First-principles data

Calculations on a neutral Se vacancy (3-fold site) in K2Li2HfSe4 (C2/m, #12) (27-atom cell, from the pure elements) with HSE06 (remark: doubtful: it includes the strain energy of another functional's geometry) yield an energy of formation of 4.2 eV.
With HSE06, we obtain for the (100) surface of RhNi3 (I4/mmm) (3.5 Å film) a calculated electronic band gap of 0.0 eV.
With r²SCAN, we obtain for As substituting for Si (site 1 of 2) in Ti2Si3 (Fmmm) (1 in 18) an a of 6.943 Å, a unit-cell parameter b of 7.028 Å, a c lattice constant of 12.09 Å, a mean dopant-site bond length (CN = 10) of 2.723 Å and an atomic volume change ΔΩ/Ω_0 of 0.768 %.
Calculations on neutral C at an interstitial site in RuCu2Al3 (P4/mmm, #123) (24-atom cell) with r²SCAN yield a near-Fermi-level density of states (DOS, window half-width ≈ 0.4 eV) of 0.211 states/eV per atom.